Computed values

Formula & Case & Functional & Remark & Result \\
\hline
electron-induced loss of a singly charged iodine cation from gas-phase SnBr$_3$I leaving neutral SnBr$_3$ and 2 free electrons & - & PBE0-D3(BJ)//ωB97X-D3(BJ) & not checked against measurements & thermochemical threshold energy at 0 K 12.69 eV \\
interstitial H in amorphous In-Zn oxide (In:Zn = 1:5) & mean over sites, Fermi level at the conduction band minimum, against ½H2 & HISS & a learned potential made the glass; not checked against measurements & formation energy (charge +1) -0.59 eV; formation energy (charge -1, counting only the hydride at -1) 0.67 eV \\
amorphous Al$_2$O$_3$ surface with OH at an areal density of 7.2 nm⁻² & Si atom (bonded to 3 H and Cl, and to O of the surface) of intact adsorbed SiH3Cl, adsorbed at an areal density of 0.90/nm² & HSE06 ΔSCF on r2SCAN+rVV10 geometries & its lab check passed, but had no case like this; one small patch, and a learned potential made the glass; the surface is metastable, as it has a lower form; a bond of the surface opens & core-level Si 2p3/2 binding energy (from the vacuum level of the adsorbate-free surface, calibrated to one measured line) 106.57 eV \\
pair of neutral Si and Ag atoms in vacuum & lowest-energy state found, ratio of the interatomic potential to the unscreened nuclear repulsion & scalar-relativistic r2SCAN & not checked against measurements & screening function (0.2 Å apart) 0.247; screening function (0.25 Å apart) 0.189; screening function (0.3 Å apart) 0.150; screening function (0.35 Å apart) 0.122; screening function (0.4 Å apart) 0.0987; screening function (0.45 Å apart) 0.0795 \\